Computed values

According to DFT (r2SCAN), PdCu2 in I4/mmm, #139 has a volume of 12.6 Å³/atom.
According to LAK, La2Ni2AsP in P-6m2, #187 has a volume of 20.6 Å³/atom.